Simulation summary

A neutral Al-on-C antisite (next to 6 Ti) in Ti3WAl2C2 [P3m1] (32-atom cell) was studied in AM05, where its density of states within about 0.4 eV of the Fermi level equals 0.463 states/eV per atom. Within MACE-MPA-0 (machine-learned potential), a neutral Al-on-As antisite (site 5 of 5) in In4Al2PAs5 [P3m1] (36-atom cell, from the pure elements) is found to have a defect formation energy of 1.90 eV. Within r2SCAN, Al$_{2}$CoCu$_{2}$PtTa$_{2}$ [P-4m2] is found to have a lattice constant a of 4.260 Å, a lattice constant c of 6.208 Å, a density of 11.75 g/cm³, a mean distance to the nearest neighbour of 2.605 Å and a mean distance from Co to its 8 nearest neighbours of 2.590 Å. Within HSE06+BSE, BaO$_{4}$Y$_{2}$ [Fd-3m] is found to have a refractive index at 589 nm with excitons of 2.030. A neutral Se vacancy (next to 2 Ir and 1 Ni) in IrNiSe4 [C2/m] (36-atom cell) was studied in HSE06+D3(BJ), where its density of states within about 0.4 eV of the Fermi level equals 0.283 states/eV per atom. Within MACE-MPA-0 (machine-learned potential), Se$_{3}$Ti$_{2}$ [R-3c] is found to have a bulk modulus of 70 GPa. Within MS0, Fe$_{2}$PrSi$_{2}$(101) [I4/mmm] (film thickness 7.3 Å) is found to have a net moment of 1.09 μB per atom. CdTe$_{5}$Zn$_{4}$(100) [I-4] (film thickness 9.7 Å) was studied in r2SCAN, where its surface energy equals 0.58 J/m². The point defect Va$_{Sb}^{0}$ in In$_{4}$P$_{3}$Sb [Pmm2] (32-site supercell, all Δμ = 0 relative to the elemental phases) was studied in PET-OMat-S (machine-learned potential), where its defect formation energy equals 1.43 eV. Cu$_{2}$NiSr [R3m] was studied in MS1, where its density of states within about 0.2 eV of the Fermi level equals 0.450 states/eV per atom and its mean Fermi velocity equals 5.527 10⁵ m/s. Within r2SCAN, RaS$_{3}$Sr$_{2}$(10-10) [P-3m1] (film thickness 11.3 Å) is found to have a surface energy of 1.12 J/m². Ca$_{3}$La$_{4}$(101) [I4/mmm] (film thickness 7.4 Å) was studied in SOGGA, where its work function equals 2.85 eV. Within PBEsol, the point defect Al$_{In}$ in double perovskite Ca$_{2}$InO$_{6}$Os (on 1 of 4 sublattice sites) (remark: not the ground state; doubtful: two programs disagree under PBEsol) is found to have a substitution energy of -3.24 eV. Within Stillinger-Weber (force field), CdSe$_{2}$Te$_{2}$Zn$_{3}$ [Cm] is found to have a shear modulus (Hill average) of 28.54 GPa, a Young's modulus (Hill average) of 74.50 GPa, a Poisson's ratio (Hill average) of 0.305, a longitudinal speed of sound in a polycrystal of 4.264 km/s, a transverse speed of sound in a polycrystal of 2.259 km/s and an elastic Debye temperature of 251.2 K. Within PBEsol, AgPt$_{2}$(001) [P2$_{1}$/m] (film thickness 8.3 Å) is found to have a density of states within about 0.2 eV of the Fermi level of 1.146 states/eV per atom. Within HSE06+D3(BJ), a sheet of W3Mo2S5Se5 [Cm] (1 layer) is found to have a computed band gap of 2.07 eV.